With rVV10, we obtain for MoTaSe4 in P-6m2 a density of states within about 0.2 eV of the Fermi energy of 0.459 states/eV per atom, a Voigt–Reuss–Hill shear modulus of 25.97 GPa, a Young's modulus E in the Hill approximation of 66.14 GPa, a C11 of 150.4 GPa, a C12 of 46.61 GPa and a C13 of 12.60 GPa.